Simulation summary

Compound  Symmetry  System  measured  Method  Remark  Result
tetragonal Cd2SiO4  I4/mmm  -  -  MACE-MPA-0 (machine-learned potential)  -  lowest optical phonon at the zone centre (negative if imaginary) 96.78 cm⁻¹
MgZnO2  Cmmm  +0.75% biaxial strain in the (001) plane  -  PET-OMAD-S (machine-learned potential)  -  volume 12 Å³/atom
tetragonal PdFeOTe  P4/nmm  -0.5% uniaxial strain along [110]  -  r2SCAN meta-GGA  doubtful: it relaxed to a cell whose proportions differ from the given one's by over 8%; without LO-TO splitting  highest zone-center phonon frequency 539 cm-1
rhombohedral Pb4MgS5  R-3m  at 1 GPa  -  PET-MAD-S 1.6 (machine-learned potential)  -  lowest optical phonon at the zone centre (negative if imaginary) 33.80 cm⁻¹
tetragonal FrTl2NbS4  I-42m  -1.6% uniaxial strain along [110]  -  r2SCAN+D3(BJ)-ATM  -  mean electronic relative permittivity 5.045; long-wavelength refractive index (mean over directions) 2.246
ZrTiNi2Ge4  P4mm  -  -  DFT (PBEsol)  -  density of states within about 0.2 eV of the Fermi level 0.689 states/eV per atom
Heusler Co2MnGa  Fm-3m  -  -  DFT-LDA  -  volume 11 Å³/atom
tetragonal TaVCu6Zn4  I4/mmm  -  -  MACE-MPA-0 (machine-learned potential)  -  bulk modulus 120 GPa
Au3VSe4  P-43m  -0.75% biaxial strain in the (110) plane  -  DFT (PBEsol)  without LO-TO splitting  highest zone-center phonon frequency 284 cm-1
B2NP  P-4m2  -1.5% biaxial strain in the (110) plane  -  r2SCAN meta-GGA  -  energy relative to the unstrained cell 7.367 meV/atom; mean in-plane stress, positive in tension -9.011 GPa
tetragonal NaK2I3  I4/mmm  -  -  r2SCAN meta-GGA  -  static dielectric constant 10
hexagonal PtNi5  P-6m2  +1.5% biaxial strain in the (0001) plane  -  HSE06 hybrid DFT  -  calculated band gap 0.0 eV
cubic Mn3Ni  Pm-3m  -  -  PET-OMat-S (machine-learned potential)  -  bulk modulus 160 GPa
tetragonal VPd2Au  P4/mmm  -  -  HSE06 hybrid DFT  -  density of states within about 0.2 eV of the Fermi level 0.696 states/eV per atom; mean Fermi velocity 4.666 10⁵ m/s
Ru4GeSi3  R3  at 4 GPa  -  BEEF-vdW  -  volume 13 Å³/atom
tetragonal LiLa2AuO2Te2  P-4m2  -  -  r2SCAN+D3(BJ)  without LO-TO splitting  highest zone-center phonon frequency 413 cm-1
HfNi4  I4/m  on the lattice of TaNi4  -  MACE-MPA-0 (machine-learned potential)  -  lowest optical phonon at the zone centre (negative if imaginary) 118.6 cm⁻¹
orthorhombic SrSnO2  Pmmn  -  -  MACE-MPA-0 (machine-learned potential)  without LO-TO splitting  highest zone-center phonon frequency 637 cm-1
L21 TiPd2Sn  -  -  -  DFT-LDA  -  lowest optical phonon at the zone centre (negative if imaginary) 88.70 cm⁻¹
Sc2HfAlN  P4/mmm  -  -  DFT-LDA  -  volume 16 Å³/atom
cubic Mg2ScZn  F-43m  -  -  MS2  -  volume 20 Å³/atom
wurtzite InSb  -  +3% shear strain between [0001] and [1-100]  unstrained InSb (ZnS type, F-43m): band gap = 0.17 eV (298 K)  HSE12  -  calculated smallest direct gap 0.577 eV; energy relative to the unstrained cell 2.245 meV/atom; shear stress 0.694 GPa
rhombohedral CoMnO3  R3  -  -  DFT (PBEsol)  -  volume 9 Å³/atom
tetragonal HfTa2N  P4/nmm  -  -  DFT (PBEsol)  -  bulk modulus 228 GPa